Simulation summary

| crystal | symmetry | case | theory | remark | result |
|---|---|---|---|---|---|
| GaIrTiCa | F-43m | - | PET-OMAD-S (machine-learned potential) | - | frequency of the lowest Γ-point optical mode (negative values denote imaginary frequencies) 128.1 cm^-1 |
| Mn2Mg2S3Se | R3m | - | DFT-PBEsol | not the ground state | average volume per atom 22.7 Å^3/atom |
| Sn2CuCo9 | P-3m1 | - | hybrid DFT (HSE06) | doubtful | E_form -0.08 eV atom⁻¹ |
| PtAu3Pd3Al | C2/c | - | hybrid DFT (HSE06) | - | average DOS within approximately ±0.4 eV of the Fermi level 0.275 states/eV per atom |
| tetragonal Nb5Ge3 | - | +1% biaxial strain parallel to (100), zero out-of-plane strain | HSE12s | - | average DOS within approximately ±0.4 eV of the Fermi level 0.364 states/eV per atom |
| ZnLi2SiSe2Te2 | C2 | - | hybrid DFT (HSE06) | - | theoretical lowest direct band-gap energy E_dir 2.325 eV; hole effective mass (harmonic mean over directions) 0.971 m_e |
| Ge6Se5Te | C2/m | uniaxial [010] strain of +0.5% | DFT (r2SCAN) | - | cell length a 17.63 angstrom; cell length b 4.002 angstrom; unit-cell edge length c 8.262 angstrom; mass density 5.597 g/cc; mean NN distance 2.683 angstrom; minimum first-shell coordination distance d_min of Ge 2.622 angstrom |
| Pd5Fe2 | C2/c | uniaxial [010] strain of -1.6% | DFT-PBEsol | - | magnetization M 1.13 μB per atom |